Simulation summary

K$_2$PuF$_7$ (space group C2/c); r²SCAN+U; 3p orbital population per K atom (occupied states): 6.0; barycentre of the filled part of the K 3p band referenced to the valence band edge E$_v$: -9.48 eV; 6d orbital population per Pu atom (occupied states): 1.2; barycentre of the filled part of the Pu 6d band referenced to the valence band edge E$_v$: -3.04 eV; 5f orbital population per Pu atom (occupied states): 4.3; barycentre of the filled part of the Pu 5f band referenced to the valence band edge E$_v$: -1.60 eV
Ca$_2$RhO$_4$ (space group Pbam); DFT (r2SCAN); total magnetic moment per atom: 0.14 μ_B/atom